Computed values

Hf8AgC4Br8 [P-3m1], (0001)-oriented surface
functional: the study of adsorption in HSE06 (starting from r2SCAN's structures)
E_ads(H) from HSE06: -0.50 eV
HSE06 adsorption energy of OH: 0.06 eV
HSE06-calculated ΔE_H* − ΔE_OH*: -0.56 eV

Hf15Ge16 [Cm], (110)-oriented surface
functional: the study of adsorption in HSE06 (starting from r2SCAN's structures)
remark: on one of two sides that nearly tie
E_ads(H) from HSE06: -0.23 eV
E_ads(H) − E_ads(N) (HSE06): 0.71 eV

V3CeCa3NaO13 [P-1], (010)-oriented surface
functional: the study of adsorption in HSE06 (starting from r2SCAN's structures)
E_ads(H) from HSE06: -1.47 eV